First-principles data

trigonal Ba2SrIn2 intermetallic in P-3m1 / HSE06 / bulk modulus B0: 17 GPa
PdAl2 in P-62m / GGA-PBEsol / bulk modulus B0: 131 GPa
tetragonal Ta3Au intermetallic in P4/mmm / PET-OMAD-S (machine-learned potential) / bulk modulus B0: 196 GPa
orthorhombic AgSrAsO4 in Cmcm / MACE-MPA-0 (machine-learned potential) / bulk modulus B0: 71 GPa